{"compound": "Rb2Hg3Se4", "space_group": "#72", "method": "r2SCAN+rVV10", "electric field gradient (EFG) V_zz at rubidium nuclei [×10²¹ V/m²]": 3.36, "η of the EFG at Rb": 0.68, "abs(C_Q) for Rb [MHz]": 10.8, "highest NQR transition frequency for Rb [MHz]": 5.82, "electric field gradient (EFG) V_zz at selenium nuclei [×10²¹ V/m²]": -25.4, "η of the EFG at Se": 0.83}
{"compound": "Sc2Ni2In", "space_group": "Cmmm", "method": "DFT-r2SCAN", "computed VBM–CBM gap [eV]": 0.0}